Calculated properties

compound; symmetry; case; functional; remark; heat of formation [eV per atom]
tetragonal Sr2CaRuO6; I4/m; -; GGA-PBEsol; -; -2.29
rhombohedral BaNa6Sb; R-3m; -; GGA-PBEsol; -; -0.11
Zr5TaSi4; P4/m; -; PET-OMAD-S (machine-learned potential); -; -0.93
orthorhombic Cs2Rh2NiS4; Cmcm; -; GGA-PBEsol; -; -0.75
Ti3Pt; Cmcm; -; N12; -; -0.44
cubic P4SiSe8; F-43m; -; GGA-PBEsol; -; -0.07
tetragonal Pt4Se; P-42_1c; -; GGA-PBEsol; -; 0.14
trigonal In3Se2S; P3m1; -; PBEsol+D3; doubtful: it includes the strain energy of another functional's geometry; -0.52
InGeBi; Cm; -; AM05; doubtful: it includes the strain energy of another functional's geometry; 0.14
trigonal Pb3Zn3S2Se4; P-3m1; -; GGA-PBEsol; -; -0.45
orthorhombic V2CrSi6; C222; -; DFT-LDA; doubtful: it includes the strain energy of another functional's geometry; -0.52
trigonal BeSnZnSe3; P3m1; -; PET-OMat-S (machine-learned potential); doubtful: it relaxed to a cell whose proportions differ from the given one's by over 8%; -0.42
tetragonal Hf5RhNi4; P4/mmm; -; r2SCAN meta-GGA; -; -0.51
Sb3TeS2; P-3m1; -; PET-MAD-S 1.6 (machine-learned potential); doubtful: it includes the strain energy of another functional's geometry; -0.16
Y2CrPt3Si4; P-4m2; -; GGA-PBEsol; -; -1.01
orthorhombic Hf3Co4Ge4; Immm; -; BEEF-vdW; -; -0.54
monoclinic La6P2SbAs3; Cm; -; PET-OMat-S (machine-learned potential); -; -1.51
Rb2PdSSe; C2/m; C2/m order with 50% unlike pairs; r2SCAN meta-GGA; -; -1.05
monoclinic Ti2ZrMoSe8; P2/m; -; HSE06 hybrid DFT; doubtful: it includes the strain energy of another functional's geometry; -1.09
monoclinic B7AlAs2Sb6; Pm; -; PET-MAD-S 1.6 (machine-learned potential); -; 0.27
trigonal TlPbSbBr6; P312; -; PET-OMAD-S (machine-learned potential); -; -0.86
monoclinic PbSnBeSe3; P2_1/m; -; SevenNet-0 (machine-learned potential); -; -0.54
rhombohedral Hf6NO; R-3; -; SevenNet-0 (machine-learned potential); -; -1.10
hexagonal Zr4SnC2Se; P-6m2; -; DFT-LDA; doubtful: it includes the strain energy of another functional's geometry; -1.11